Simulation summary

r²SCAN gives Na2YS2 in P-3m1 a D_calc of 2.48 g/cm3, an energy above the convex hull of competing phases of 29 meV/atom, an atomisation energy per atom of 4.12 eV atom⁻¹ and a DOS(EF) of 0.21 per eV per atom.
r²SCAN gives Ag5 B2 Ti2 in P-3m1, #164 a D_calc of 8.28 g/cm3, an energy above the convex hull of competing phases of 50 meV/atom, an atomisation energy per atom of 4.36 eV atom⁻¹ and a DOS(EF) of 0.29 per eV per atom.
r²SCAN gives B2 C14 Ca1 in Pm, #6 a D_calc of 2.18 g/cm3, an energy above the convex hull of competing phases of 43 meV/atom and an atomisation energy per atom of 7.21 eV atom⁻¹.
r²SCAN gives Ca2Ru2O7 in P21 a D_calc of 4.99 g/cm3, an energy above the convex hull of competing phases of 15 meV/atom and an atomisation energy per atom of 5.30 eV atom⁻¹.
r²SCAN gives Hf1 In1 Zn2 in P4/mmm, #123 a D_calc of 9.93 g/cm3, an energy above the convex hull of competing phases of -12 meV/atom, an atomisation energy per atom of 3.18 eV atom⁻¹ and a DOS(EF) of 0.30 per eV per atom.
rev-vdW-DF2 gives Br1 Ge1 Si1 in P-3m1, #164 a D_calc of 3.83 g/cm3 and an energy above the convex hull of competing phases of 42 meV/atom.
r²SCAN predicts that magnesium bismuthide (Mg3Bi2) in P4_2/nmc, #137 has a D_calc of 5.21 g/cm3, an energy above the convex hull of competing phases of 7 meV/atom and an atomisation energy per atom of 2.26 eV atom⁻¹. When Mg3Bi2 (hexagonal, P-3m1) is measured, the density is 5.94 g/cm³.
r²SCAN gives Hf1 O3 Zr2 in P-31m, #162 a D_calc of 8.98 g/cm3, an atomisation energy per atom of 7.12 eV atom⁻¹ and a DOS(EF) of 0.224 per eV per atom.
r²SCAN predicts that Ca2 Ge3 O8 in C2/m, #12 has a D_calc of 4.68 g/cm3, an energy above the convex hull of competing phases of 18 meV/atom and an atomisation energy per atom of 5.33 eV atom⁻¹.
r²SCAN predicts that Cr3Al2Ge4 in I4/mmm has a D_calc of 5.56 g/cm3, an energy above the convex hull of competing phases of 252 meV/atom, an atomisation energy per atom of 3.54 eV atom⁻¹ and a DOS(EF) of 0.34 per eV per atom.
GGA-PBEsol predicts that Be1 Cu2 Se4 Si1 in I-4, #82 has a D_calc of 5.17 g/cm3 and an energy above the convex hull of competing phases of 4 meV/atom.
r²SCAN gives C1 N4 Nb2 Ti3 in C2/m, #12 a D_calc of 6.51 g/cm3, an atomisation energy per atom of 6.87 eV atom⁻¹ and a DOS(EF) of 0.399 per eV per atom.